revTPSS predicts that a rhombohedral ordered In<sub>0.4</sub>Al<sub>0.6</sub>P(11-20) slab in R3m (4.0 Å film) has a calculated smallest direct gap of 2.334 eV.
BEEF-vdW predicts that HfCo6Zn5 in Cmmm has a density of states within about 0.4 eV of the Fermi level of 1.117 states/eV per atom.
DFT (PBEsol) gives orthorhombic Ga<sub>3</sub>Al<sub>3</sub>P<sub>2</sub>As<sub>4</sub> in Pmm2 a shear modulus (Hill average) of 43.82 GPa, a Young's modulus (Hill average) of 110.2 GPa, a Poisson's ratio (Hill average) of 0.257 and a Vickers hardness (empirical estimate) of 6.616 GPa.
BEEF-vdW predicts that the (110) surface of Cs4CrTe4 in I-42m (15.9 Å film) has a magnetic moment of 0.22 μB/atom.
DFT (LDA) predicts that a neutral scandium-on-gallium antisite in monoclinic ordered YSc<sub>0.5</sub>Ga<sub>0.5</sub>N<sub>2</sub> in C2/m (32-atom cell, from the pure elements) (remark: doubtful: it includes the strain energy of another functional's geometry) has a formation energy of -4.31 eV.
hybrid DFT (HSE06) gives monoclinic ordered Mg<sub>0.125</sub>Zn<sub>0.875</sub>O in C2/m a calculated widest gap near the Fermi level of 2.998 eV and a calculated gap between filled and empty levels of 2.998 eV.
hybrid DFT (HSE06) predicts that a tetragonal lanthanum tantalum nitride La<sub>3</sub>Ta<sub>2</sub>N<sub>6</sub>(101) slab in I4/mmm (7.9 Å film) has a calculated band gap of 0.16 eV.
DFT (PBEsol) predicts that monoclinic niobium molybdenum cobalt silicide Nb<sub>3</sub>MoCo<sub>4</sub>Si<sub>4</sub> in Pm has a volume of 12.8 Å³/atom.